compound, theory, remark, activation barrier relative to the adsorbed reactant [eV]
splitting of CH₂C(C)O* into co-products CH₂* and CCO* on the (0001) face of ruthenium, rev-vdW-DF2, this method missed its lab check, 0.54